Calculated properties

Formula  Case  Method  Remark  Result
an adlayer of CO on Al-terminated Ni2Al3(10-11)  1.21 nm² cell  rev-vdW-DF2  not checked against measurements; a forced packing, past saturation  ΔE_ads per adsorbate (mean, 13.2 nm^-2, negative = exothermic) -0.66 eV
adsorbed C2H4 on the (100) surface of rhodium  in-plane cell area 1.16 nm²  RPBE//rev-vdW-DF2  at best metastable in rev-vdW-DF2; a forced packing, past saturation  ΔE_ads per adsorbate (mean, 7.7 nm^-2, negative = exothermic) 0.62 eV
adsorbed NO on the (100) surface of iridium  in-plane cell area 1.19 nm²  RPBE//rev-vdW-DF2  -  ΔE_ads per adsorbate (mean, 11.8 nm^-2, negative = exothermic) -1.68 eV; ΔE_ads per adsorbate (mean, 13.4 nm^-2, negative = exothermic) -1.51 eV